DFT results

Pd2B in Pnnm; r2SCAN; density of states within about 0.4 eV of the Fermi level: 0.253 states/eV per atom